δ′-NbN (space group P63/mmc), started as P63/mmc (form 2)
functional: SevenNet-l3i5 (machine-learned potential)
ΔE relative to P63/mmc (form 1): -162.6 meV atom⁻¹